{"formula": "SrGaTaO5", "sg": "C2/c", "xc": "MACE-MPA-0+D3(BJ) (machine-learned potential)", "mean atomic volume [Å^3/atom]": 13.9}